Computed values

| compound | case | method | remark | closest nonbonded contact between adsorbate C and surface H [Å] |
|---|---|---|---|---|
| benzene adsorbed on TiN(111), with a full layer of O in the places of the next N, and H on one O in three | molecularly adsorbed at 1.08 per nm² | r2SCAN+rVV10 | an idealized termination | 2.41 |
| benzene adsorbed on α-cristobalite SiO2(101) with 4.9 single silanols per nm² | molecularly adsorbed at 0.61 per nm² | r2SCAN+rVV10 | - | 2.32 |